Calculated properties

| crystal | symmetry | case | method | remark | result |
|---|---|---|---|---|---|
| GaAlPAs | Pmm2 | at 3 GPa | LDA | - | computed smallest direct gap 1.431 eV |
| VCdI4 | C2/m | - | TASK | - | computed band gap 1.87 eV |
| Pb3Hg2Se2Te3 | R3m | - | rSCAN | doubtful: it includes the strain energy of another functional's geometry | formation energy -0.34 eV per atom |
| Ir5Ni3 | I-4m2 | -0.8% biaxial strain in the (001) plane | CHGNet 0.3.0 (machine-learned potential) | - | energy relative to the unstrained cell 1.007 meV/atom; mean in-plane stress, positive in tension -1.681 GPa |
| orthorhombic dichromium boride | - | +1.2% biaxial strain in the (001) plane | PBEsol | - | density of states within about 0.4 eV of the Fermi level 0.823 states/eV per atom; energy relative to the unstrained cell 5.327 meV/atom; mean in-plane stress, positive in tension 7.665 GPa |
| FePt2Ni | I4/mmm | - | r2SCAN | - | formation energy -0.29 eV per atom |
| Y2CoNi4Si3 | P-4m2 | - | PBEsol | - | density of states within about 0.2 eV of the Fermi level 0.826 states/eV per atom; spin polarisation near the Fermi level -21.04 %; largest spin moment on one atom 1.495 μB |
| BaCaMg4Bi4 | Cmmm | - | HSE06 | - | lattice constant a 6.456 Å; lattice constant b 14.93 Å; lattice constant c 6.441 Å; density 5.939 g/cm³; mean distance to the nearest neighbour 3.104 Å |
| PdGa4 | Ccce | - | r2SCAN | doubtful | density of states within about 0.2 eV of the Fermi level 0.321 states/eV per atom |
| Rb2SiSb2 | Ibam | - | PBEsol | - | formation energy -0.30 eV per atom |
| C6Br6 | P21/c | +0.75% biaxial strain in the (100) plane | HSE06+D3 | - | computed band gap 3.63 eV |
| In3Al3P4As2 | P3m1 | - | GFN1-xTB (tight binding) | - | bulk modulus 66 GPa |
| Cs2MgClI3 | Immm | - | HSE06 | - | computed smallest direct gap 4.192 eV |
| Cd7HgS7Se | R3m | - | HSE06 | doubtful: it includes the strain energy of another functional's geometry | formation energy -0.68 eV per atom |
| Ca2GeSb2 | Cmc21 | - | r2SCAN | doubtful | mean electron effective mass 0.32 electron masses |
| H3Se2 | P1 | at 4 GPa | B3LYP | - | computed smallest direct gap 3.780 eV |
| GaBAs2 | P-4m2 | - | PBEsol | - | shear modulus (Hill average) 67.06 GPa; Young's modulus (Hill average) 163.5 GPa; elastic constant C11 193.9 GPa; elastic constant C12 29.32 GPa; elastic constant C13 61.86 GPa |
| Mg2Cd2ZnTe5 | Imm2 | - | PBEsol | - | mean electron effective mass 0.11 electron masses |
| perovskite potassium zinc fluoride | - | - | PBEsol | - | formation energy -2.56 eV per atom |
| W2Ta3Ni | P4/mmm | - | HSE06 | - | bulk modulus 243 GPa |
| In2PbCl2Br2 | C2/m | +2.4% biaxial strain in the (001) plane, other dimensions held | r2SCAN+rVV10 | - | hole mass (harmonic mean over directions) 0.835 m_e; energy relative to the unstrained cell 5.233 meV/atom; mean in-plane stress, positive in tension 0.989 GPa |
| V2CrS4Se2 | P3m1 | - | rev-vdW-DF2 | - | formation energy -0.85 eV per atom |
| Zn8SeS3Te4 | C2 | - | r2SCANh | - | computed band gap 2.51 eV |
| karrooite (MgTi2O5) | Cmcm | +1.6% biaxial strain in the (010) plane, other dimensions held | PBEsol | - | energy relative to the unstrained cell 6.407 meV/atom; mean in-plane stress, positive in tension 5.911 GPa |
| Ba5Mg6 | P-6m2 | - | r2SCAN | - | density of states within about 0.4 eV of the Fermi level 0.992 states/eV per atom; shear modulus (Hill average) 8.84 GPa; Young's modulus (Hill average) 22.61 GPa; elastic constant C11 30.74 GPa; elastic constant C12 9.99 GPa; elastic constant C13 8.91 GPa |
| C8H7ClO2Ru | P-1 | - | optB88-vdW | doubtful | mean electron effective mass 3.21 electron masses |
| Na3Ag3As2 | R-3m | on the lattice of Na3Ag3Sb2 | GW (G0W0@r2SCAN) | - | computed band gap 0.88 eV |
| Sr2MgPd4Sb3 | P-4m2 | - | r2SCAN | - | volume 22.8 Å³ per atom |
| Rb2MgPo2 | Ibam | - | r2SCAN | - | density 4.627 g/cm³; mean distance to the nearest neighbour 3.250 Å; lattice constant a 7.939 Å; lattice constant b 15.11 Å; lattice constant c 7.339 Å; mean distance from the Mg site to its 4 nearest neighbours 2.901 Å |
| In5AlSb6 | C222 | - | HSE06 | - | computed smallest direct gap 0.550 eV |
| Cu5Co7 | P3m1 | - | PET-OMat-S (machine-learned potential) | - | formation energy 0.08 eV per atom |
| MnIr4CuGa2 | P4/mmm | - | r2SCAN | - | formation energy -0.36 eV per atom |